Calculated properties

Formula & Space group & Functional & Density ρ [g cm⁻³] & Energy relative to competing phases [meV per atom] & DOS(EF) [per eV per atom] \\
\hline
Tm2Rh3Ge5 & C2/c & r2SCAN & 9.63 & 21 & 0.41 \\